Calculated properties

| Crystal | System | Method | Remark | Result |
|---|---|---|---|---|
| interstitial N solute at the [001] Σ5 (310) symmetric tilt grain boundary in L1₂-structured Al$_{3}$Sc | solute concentration at the boundary of 1 atom/1.06 nm² | RPBE | not checked against measurements | most negative segregation energy from an interstitial site in bulk Al$_{3}$Sc (negative if segregation is favoured) -1.02 eV |
| interstitial C at the coincidence interface of Al3Sc(111) with two sheets of graphene | one solute atom per 0.87 nm², matched at 3:16 surface cells, rotated by 30°, graphene strained by 1.8% and 1.8% | RPBE+D4 | not checked against measurements; an idealized interface, with no sites tried inside the graphene | most negative segregation energy from an interstitial site in bulk Al$_{3}$Sc (negative if segregation is favoured) -0.62 eV |
| fluorine incorporated interstitially at the coincidence phase boundary between (111)-oriented Al$_{3}$Sc and (0001)-oriented titanium | A = 0.87 nm² per solute, coincidence lattice of 1:4 surface meshes, azimuthal rotation 0°, Ti strained by -1.6% and -1.6% | r2SCAN meta-GGA | not checked against measurements; an idealized interface, with no sites tried inside the Ti | most negative segregation energy from an interstitial site in bulk Al$_{3}$Sc (negative if segregation is favoured) -1.46 eV |
| carbon incorporated interstitially at the coincidence phase boundary between (111)-oriented Al$_{3}$Sc and (0001)-oriented ruthenium | A = 0.87 nm² per solute, coincidence lattice of 3:13 surface meshes, azimuthal rotation 16.1°, Ru strained by 2.7% and 2.7% | RPBE | not checked against measurements; an idealized interface, with no sites tried inside the Ru | most negative segregation energy from an interstitial site in bulk Al$_{3}$Sc (negative if segregation is favoured) -0.45 eV |
| interstitial H at the metastable form of the coincidence interface of Al3Sc(111) with N-terminated wurtzite AlN(000-1) | one solute atom per 1.16 nm², with AlN strained 3.2% and 3.2% to fit a 4:13 surface-cell match at 13.9° rotation | GGA-PBEsol | not checked against measurements; an idealized interface, with no sites tried inside the AlN; the clean interface may be only metastable | most negative segregation energy from an interstitial site in bulk Al$_{3}$Sc (negative if segregation is favoured) -1.09 eV |
| interstitial O at the coincidence interface of Al$_{3}$Sc(111) with N-terminated WC-type TaN(0001) | one solute atom per 0.87 nm², with TaN strained -1.6% and -1.6% to fit a 1:4 surface-cell match at 0° rotation | r2SCAN meta-GGA | not checked against measurements; an idealized interface, with no sites tried inside the TaN | most negative segregation energy from an interstitial site in bulk Al$_{3}$Sc (negative if segregation is favoured) -1.18 eV |
| interstitial N at the coincidence interface of Al3Sc(111) with Si-terminated 3C-SiC(111) | one solute atom per 1.16 nm², matched at 4:13 surface cells, rotated by 13.9°, SiC strained by 4.1% and 4.1% | r2SCAN meta-GGA | not checked against measurements; an idealized interface, with no sites tried inside the SiC | most negative segregation energy from an interstitial site in bulk Al$_{3}$Sc (negative if segregation is favoured) -1.86 eV |
| N in an interstitial site at the commensurate Al$_{3}$Sc(111)/low-quartz SiO$_{2}$(0001) interface with O termination on the SiO$_{2}$ side | most stable interstitial configuration, interfacial area of 0.87 nm² per solute, 3:4 surface-cell matching, rotated 30°, strains of 1.7% and 1.7% applied to SiO$_{2}$ | r2SCAN meta-GGA | not checked against measurements; an idealized interface, with no sites tried inside the SiO2; the partner has distorted; a lower structure may exist | segregation energy referenced to an interstitial site in bulk Al$_{3}$Sc (negative values favor segregation) -1.86 eV |